{"compound": "cyclo[C(CH3)CH2CH2CH2CH2](ads) on Ir(111)", "method": "rev-vdW-DF2", "remark": "this method missed its lab check", "E_form using CH4 gas and H2 gas as references [eV]": 3.74}